crystal & space group & system & method & remark & result \\
\hline
F_O-doped MgZnO₂ (Pmc2_1, 1.56% of O sites, 6.6×10^20 cm^-3) & - & ordered alloy, periodic array of neutral dopants, site beside 2 Mg and 2 Zn, at the undoped r2SCAN lattice, site symmetry m, no spin-orbit coupling & LAK on r2SCAN geometries & not checked against measurements; another form is close in energy, and other methods may prefer it & ΔE on doping of the lowest split VBM level -0.056 eV; spectral weight of the lowest VBM-derived level 30 %; doping shift ΔE_v of the second-lowest-energy component of the split VB edge 0.021 eV; VBM spectral weight (second split component from the bottom) 61 % \\
second transition state for Zn–Se bond cleavage in Zn(OH)(H₂O)₂-SeH (ZnSe cluster model) by HF in aqueous solution & - & 3 further explicit waters, etchant at 1 mol/L, a path on which the metal first binds the new group; at this point: Zn-Se breaks & B3LYP-D4/C-PCM & - & distance between the central Zn and the leaving Se 3.303 Å; magnitude of the imaginary vibrational frequency 64 cm^-1 \\
Al₃Ni₂ & P3̄m1 & solute W atoms, Δμ_i ≤ 0 and vacancy E_f ≥ 0 as the only bounds on the rich limits, no limits from other compounds & RPBE on r2SCAN geometries & the same calculation in r2SCAN missed its lab check & Ni-rich equilibrium activation enthalpy of diffusion via V_Al, with its most stable site as the zero of energy 2.68 eV; Al-rich equilibrium activation enthalpy of diffusion via V_Al, with its most stable site as the zero of energy 4.05 eV \\
amorphous mixed oxide of indium, gallium and zinc in the atomic proportions 5:1:6 & - & In atom (with a share of the trapped electrons; neighbours O at 2.25, 2.26, 2.34, 2.34 and 2.43 Å; nearest metal Zn at 2.97 Å; 2.41 Å from the defect) at interstitial H (charge -1; as a hydroxyl; nearest metals Zn at 2.4 Å, In at 2.4 Å, Zn at 2.4 Å, In at 2.5 Å and Zn at 2.9 Å) & LAK on r2SCAN geometries & such values missed their lab check, which had only other elements; a learned potential made the glass; the structure isn't a minimum in HSE06; it may ionize in a larger cell; metals trap two of the electrons, and in HSE06 such forms are almost never as stable as charge +1 & quadrupole coupling constant C_Q of ¹¹⁵In -176 MHz; quadrupolar asymmetry parameter η_Q 0.23 \\
OH-terminated amorphous SiO₂ (4.1 OH nm⁻²) & - & band of the Si-O stretch of OH bonded to Si (one mode per cell) at the reacting site after the step O-H* + SiPh(OMe)3 → O-SiPh(OMe)2* + MeOH, 1.5 nm² surface cell & PBEsol & one small patch, and a learned potential made the glass; the product may have lower forms & average length of the stretching bonds 1.614 Å \\
diffusive transport of gallium in the bulk of rhodium & - & - & RPBE & the same calculation in r2SCAN missed its lab check & E_a (diffusion, incl. any defect formation) 3.13 eV \\
gas-phase reaction between SnCl₂ and GeH₂ yielding the insertion product Sn(GeH₂Cl)Cl & - & - & r2SCAN-D4//ωB97X-D3(BJ) & the bond is only partly broken in the product & enthalpy of reaction at 298 K -157.0 kJ/mol \\
amorphous In-Zn oxide (In:Zn = 1:3) & - & O atom (bonded to 1 In and 3 Zn; 2.69 Å from the defect) at an O vacancy (charge +2; the missing O was bonded to 1 In and 3 Zn; nearest metals Zn at 2.3 Å, Zn at 2.3 Å, Zn at 2.5 Å, In at 2.5 Å and Zn at 3.1 Å) & LAK on r2SCAN geometries & such values missed their lab check; a learned potential made the glass; includes a lasting rearrangement of the glass & ¹⁷O quadrupole coupling constant (C_Q) 3.18 MHz \\
4H-CSi & P6₃mc & Mg_{Si}–Cᵢ complex, 4H polytype, charge state +1, point group Cs & RPBE at r2SCAN's lattice & - & d_min(C–C) at the defect 1.520 Å; ⟨d(Mg–C)⟩ over 2 C neighbors of the defect Mg 1.908 Å \\
rock-salt MgO & - & Hg_{Mg} center, spin-polarized, total moment 0 μB at charge state 0 and 1 μB at charge state -1 & HISS & - & total mass-weighted distortion ΔQ (0/-1) 1.27 amu^½ Å; maximum displacement of any atom between the q = 0 and q = -1 geometries 0.10 Å \\
bare ZrN(100) following bromine adsorption, 14.3 × 10¹⁴ cm⁻² Br added & - & 0.84 nm² supercell & rev-vdW-DF2//r2SCAN+rVV10 & a rebuilt layer, which a real surface needn't reach; its electronic state is in doubt & work function Φ 5.36 eV; modification-induced work function change, ΔΦ 2.64 eV \\
amorphous indium zinc oxide with an atomic In:Zn ratio of 2:1 & - & O atom (bonded to 3 In and 1 Zn at 2.01 to 2.23 Å), defect-free quenched configuration #4 & HSE06 on r2SCAN geometries & such values missed their lab check; a learned potential made the glass & ¹⁷O quadrupole coupling constant (C_Q) 2.28 MHz \\